{"compound": "the reaction Ir(EtCp)(chd)* → Ir(chd)* + (EtCp)* on Ir(111) precovered with 3.7 NH per nm²", "system": "1.61 nm² cell, chd: 1,3-cyclohexadiene", "method": "harmonic transition-state theory on rev-vdW-DF2", "remark": "this method missed its lab check on clean surfaces' barriers; the layer has a lower arrangement that the search missed; the search may have missed a lower arrangement of the layer; DFT didn't follow the whole path; the saddle is mainly another motion than the bond's breaking; may be too fast, as any rise to the separated fragments isn't counted", "log10 of the forward rate constant in s⁻¹ (200 °C)": 1.5, "log10 of the forward rate constant in s⁻¹ (300 °C)": 3.3, "log10 of the forward rate constant in s⁻¹ (400 °C)": 4.6}
{"compound": "RuH2(PF3)* → RuH(PF3)* + H* on Al/Ru-terminated RuAl(110)", "method": "harmonic transition-state theory on optB88-vdW//rev-vdW-DF2", "remark": "the same calculation in rev-vdW-DF2 missed its lab check on barriers; a ligand is bound by another atom than usual", "log10 of the forward rate constant in s⁻¹ (200 °C)": 12.4, "log10 of the forward rate constant in s⁻¹ (300 °C)": 12.6, "log10 of the forward rate constant in s⁻¹ (400 °C)": 12.7, "log10 of the backward rate constant in s⁻¹ (300 °C, per site at unit coverages)": 9.5}
{"compound": "dissociation of adsorbed HCOOH into adsorbed COOH and H on (CH3)3CN-precovered Mo(110) (2.9 (CH3)3CN per nm²)", "system": "periodic surface cell of 1.75 square nanometres", "method": "harmonic transition-state theory on optB88-vdW//rev-vdW-DF2", "remark": "the same calculation in rev-vdW-DF2 missed its lab check on clean surfaces' barriers", "log10 of the forward rate constant in s⁻¹ (200 °C)": 12.0, "log10 of the forward rate constant in s⁻¹ (300 °C)": 12.3, "log10 of the forward rate constant in s⁻¹ (400 °C)": 12.4, "log10 of the backward rate constant in s⁻¹ (300 °C, per site at unit coverages)": 4.9}
{"compound": "cleavage of Al(CH3)Cl* into Al(CH3)* and Cl* on Al/Cu-terminated η2-CuAl(001) (setting with b shortest and a longest)", "method": "harmonic transition-state theory on rev-vdW-DF2", "remark": "this method missed its lab check on barriers", "log10 of the forward rate constant in s⁻¹ (200 °C)": 7.2, "log10 of the forward rate constant in s⁻¹ (300 °C)": 8.1, "log10 of the forward rate constant in s⁻¹ (400 °C)": 8.8, "log10 of the backward rate constant in s⁻¹ (300 °C, per site at unit coverages)": 8.3}
{"compound": "Cl loss from adsorbed SiCl4 to give SiCl3* and Cl* on the Co/Si termination of CoSi(100) after preadsorption of 3.4 CH2CHCH2/nm²", "system": "periodic surface cell of 1.17 square nanometres", "method": "harmonic transition-state theory on RPBE//rev-vdW-DF2", "remark": "the layer rearranges into a higher form than its reference, and a lower one may exist; may be too fast, as any rise to the separated fragments isn't counted; the reactant is unbound in this method, so this means little", "log10 of the forward rate constant in s⁻¹ (200 °C)": -8.0, "log10 of the forward rate constant in s⁻¹ (300 °C)": -4.4, "log10 of the forward rate constant in s⁻¹ (400 °C)": -1.8}
{"compound": "N2O(a) → NO(a) + N(a) on Rh(111) precovered with 1.3 hexafluoroacetylacetonato ligands/nm²", "system": "1.57 nm² cell, hfac: hexafluoroacetylacetonate", "method": "harmonic transition-state theory on rev-vdW-DF2", "remark": "this method missed its lab check on clean surfaces' barriers", "log10 of the forward rate constant in s⁻¹ (200 °C)": 10.8, "log10 of the forward rate constant in s⁻¹ (300 °C)": 11.1, "log10 of the forward rate constant in s⁻¹ (400 °C)": 11.3, "log10 of the backward rate constant in s⁻¹ (300 °C, per site at unit coverages)": -5.6, "log10 of the reaction probability per collision from the gas (300 °C, if the layer doesn't block it)": -1.0}
{"compound": "the reaction SiH2I2* → SiH2I* + I* on Si-terminated PtSi(011) (axes b < a < c) precovered with 17.7 Pt per nm²", "system": "1.58 nm² cell", "method": "harmonic transition-state theory on optB88-vdW//rev-vdW-DF2", "remark": "the same calculation in rev-vdW-DF2 missed its lab check on clean surfaces' barriers; an adsorbed state may be short-lived; it may split as it lands; the saddle is mainly another motion than the bond's breaking; further bonds break past the saddle", "log10 of the forward rate constant in s⁻¹ (200 °C)": 10.3, "log10 of the forward rate constant in s⁻¹ (300 °C)": 10.7, "log10 of the forward rate constant in s⁻¹ (400 °C)": 10.9}
{"compound": "surface reaction SiH3CH3* → SiH2CH3* + H* on silicon-terminated NiSi2(111) precovered with 5.2 CH3/nm²", "system": "periodic surface cell of 1.15 square nanometres", "method": "harmonic transition-state theory on optB88-vdW//rev-vdW-DF2", "remark": "the same calculation in rev-vdW-DF2 missed its lab check on clean surfaces' barriers", "log10 of the forward rate constant in s⁻¹ (200 °C)": 1.8, "log10 of the forward rate constant in s⁻¹ (300 °C)": 3.5, "log10 of the forward rate constant in s⁻¹ (400 °C)": 4.7, "log10 of the backward rate constant in s⁻¹ (300 °C, per site at unit coverages)": 1.4, "log10 of the reaction probability per collision from the gas (300 °C, if the layer doesn't block it)": -8.4}